Simulation summary

* amorphous indium gallium oxide (3:1 In:Ga) with one O replaced by F, at an O site originally bonded to Ga at 1.84 Å, Ga at 1.88 Å, In at 2.18 Å, Fermi level at the conduction band minimum, against ½F2 and ½O2: HISS (remark: a learned potential made the glass; not checked against measurements; one site in one model) formation energy (charge +1) -0.08 eV
* reactant-side complex along the gas-phase abstraction path from TaF₅ + CH₃ to TaF₄ + CH₃F, doublet: ωB97M-V//ωB97X-D3(BJ) (remark: not checked against measurements; strong spin-orbit coupling is left out) enthalpy at 298 K relative to the separated reactants -25.9 kJ/mol
* ZnCl_ads → Zn_ads + Cl_ads on the (110) surface of tungsten: harmonic transition-state theory on optB88-vdW//rev-vdW-DF2 (remark: the same calculation in rev-vdW-DF2 missed its lab check on barriers; the saddle is mainly another motion than the bond's breaking) log10 of the forward rate constant in s⁻¹ (200 °C) 11.9, log10 of the forward rate constant in s⁻¹ (300 °C) 12.0, log10 of the forward rate constant in s⁻¹ (400 °C) 12.0, log10 of the backward rate constant in s⁻¹ (300 °C, per site at unit coverages) 8.4
* amorphous In-Ga-Zn oxide (In:Ga:Zn = 4:2:3), Zn atom (bonded to 4 O; 3.68 Å from the defect) at an O vacancy holding one H (charge +1; as H on metal; the missing O was bonded to 1 In, 1 Ga and 1 Zn; nearest metals Ga at 1.9 Å, Zn at 2.3 Å, In at 2.6 Å, Zn at 3.0 Å and In at 3.5 Å): r²SCAN (remark: not checked against measurements; a learned potential made the glass; without the cell's charged background, about 0.2 eV higher per unit of positive charge; with the core hole its sign may differ) initial-state Zn 1s binding-energy shift (relative to its element's mean in the defect-free film) -0.32 eV, initial-state Zn 1s binding-energy shift (relative to the same atom without the defect) -0.03 eV
* CH₃NH₂* dissociation to CH₃NH* + H* on the TiN(100) surface exposing both N and Ti: harmonic transition-state theory on rev-vdW-DF2 (remark: this method missed its lab check on barriers) log10 of the forward rate constant in s⁻¹ (200 °C) 2.9, log10 of the forward rate constant in s⁻¹ (300 °C) 4.6, log10 of the forward rate constant in s⁻¹ (400 °C) 5.9, log10 of the backward rate constant in s⁻¹ (300 °C, per site at unit coverages) 9.0, log10 of the reaction probability per collision from the gas (300 °C) -3.7
* wurtzite GaN with Mg on 25% of the cation sites and Mo on 8.33% of the cation sites, stress-free, one quasi-random Ga32Mg12Mo4N48 cell: r2SCAN+rVV10 (remark: not checked against measurements; the gap is narrow, which makes responses unsure) longitudinal sound speed along c at open circuit 7.40 km/s
* adsorbed layer of C₆H₆ on Si-terminated Mo₅Si₃(110), 1.68 nm² cell: r2SCAN+rVV10//rev-vdW-DF2 (remark: not checked against measurements) mean adsorption energy per adsorbate (negative if bound) (0.6 per nm²) -0.54 eV, mean adsorption energy per adsorbate (negative if bound) (1.2 per nm²) -0.55 eV, mean adsorption energy per adsorbate (negative if bound) (1.8 per nm²) -0.56 eV, mean adsorption energy per adsorbate (negative if bound) (2.4 per nm²) -0.57 eV, mean adsorption energy per adsorbate (negative if bound) (3.0 per nm²) -0.60 eV, mean adsorption energy per adsorbate (negative if bound) (3.6 per nm²) -0.57 eV
* clean Si0.25Ge0.75(001)-2×1, band of the Si-H stretch of SiH bonded to two Ge and Si (one mode per cell) at the reacting site after the step Si2H6(g) → Si2H5* + H* (at the two atoms of one dimer (bare Si and bare Si)), 2.5 nm² cell: rev-vdW-DF2 (remark: the product may have lower forms) harmonic wavenumber 2065 cm-1